First-principles data

- fcc Cu Σ13 (320)[001] symmetric tilt GB with Ru at the boundary, solute coverage of 1.45 nm⁻²: PBEsol (remark: the same calculation in r2SCAN missed its lab check) ΔE_seg of the lowest-energy segregation site vs. the most stable bulk Cu site (negative = favourable) -0.16 eV